Calculated properties

## reaction WO2Cl2(g) + 1/2 CH3CH2OH(g) → W(s) + CO2(g) + 2 HCl(g) + 1/2 H2O(g)
optB88-vdW//rev-vdW-DF2 results
remark: this method missed its lab check, putting depositions too far uphill
ΔE_elec of reaction: 2.20 eV
ΔG at 200 °C with each gas at 1 bar: 0.84 eV
ΔG at 300 °C with each gas at 1 bar: 0.60 eV
ΔG at 400 °C with each gas at 1 bar: 0.35 eV

## reaction 2 Cu(s) + H2O2(g) → Cu2O(s) + H2O(g)
RPBE//rev-vdW-DF2 results
remark: not checked against measurements
ΔE_elec of reaction: -2.12 eV
ΔG at 200 °C with each gas at 1 bar: -2.12 eV
ΔG at 300 °C with each gas at 1 bar: -2.11 eV
ΔG at 400 °C with each gas at 1 bar: -2.10 eV

## reaction Ir(CH2CHCH2)(CO)3(g) + 7/4 O2(g) → Ir(s) + CH2CCH2(g) + 3 CO2(g) + 1/2 H2O(g)
rev-vdW-DF2 results
remark: this method missed its lab check, putting depositions too far uphill
ΔE_elec of reaction: -7.54 eV
ΔG at 200 °C with each gas at 1 bar: -8.47 eV
ΔG at 300 °C with each gas at 1 bar: -8.67 eV
ΔG at 400 °C with each gas at 1 bar: -8.86 eV

## reaction Ru(tmm)(CO)3(g) + HCHO(g) → Ru(s) + CH3CCH(g) + 1/2 C2H2(g) + 4 CO(g) + 3/2 H2(g), tmm: trimethylenemethane
optB88-vdW//rev-vdW-DF2 results
remark: this method missed its lab check, putting depositions too far uphill
ΔE_elec of reaction: 5.31 eV
ΔG at 200 °C with each gas at 1 bar: 1.26 eV
ΔG at 300 °C with each gas at 1 bar: 0.52 eV
ΔG at 400 °C with each gas at 1 bar: -0.21 eV

## reaction Hf(CH3O)(MeCp)2(CH3)(g) + SiCl4(g) → HfSi(s) + 2 cyclo[C(CH2)CHCHCHCH](g) + CO(g) + CH4(g) + 4 HCl(g)
RPBE//rev-vdW-DF2 results
remark: this method missed its lab check, putting depositions too far uphill
ΔE_elec of reaction: 7.09 eV
ΔG at 200 °C with each gas at 1 bar: 2.36 eV
ΔG at 300 °C with each gas at 1 bar: 1.50 eV
ΔG at 400 °C with each gas at 1 bar: 0.65 eV

## net reaction Ni(CH₂CHCH₂)₂(gas) + 12 N₂O(gas) → Ni(solid) + 6 CO₂(gas) + 5 H₂(gas) + 12 N₂(gas)
RPBE//rev-vdW-DF2 results
remark: this method missed its lab check, putting depositions too far uphill
ΔE_elec of reaction: -28.71 eV
ΔG at 200 °C with each gas at 1 bar: -36.48 eV
ΔG at 300 °C with each gas at 1 bar: -37.82 eV
ΔG at 400 °C with each gas at 1 bar: -39.19 eV

## reaction Co(tmeda)Cl2(g) + 3 Al(CH3)3(g) → CoAl(s) + 2 AlCl(g) + 13/2 C2H4(g) + 2 HCN(g) + 15/2 H2(g), tmeda: tetramethylethylenediamine
RPBE//rev-vdW-DF2 results
remark: this method missed its lab check, putting depositions too far uphill
ΔE_elec of reaction: 8.75 eV
ΔG at 200 °C with each gas at 1 bar: -1.58 eV
ΔG at 300 °C with each gas at 1 bar: -3.35 eV
ΔG at 400 °C with each gas at 1 bar: -5.13 eV

## the reaction MoCp2Cl2(g) + 10/3 O3(g) → Mo(s) + Cl2(g) + 10 CO(g) + 5 H2(g)
optB88-vdW//rev-vdW-DF2 results
remark: this method missed its lab check, putting depositions too far uphill
ΔE_elec of reaction: -11.02 eV
ΔG at 200 °C with each gas at 1 bar: -20.72 eV
ΔG at 300 °C with each gas at 1 bar: -22.45 eV
ΔG at 400 °C with each gas at 1 bar: -24.18 eV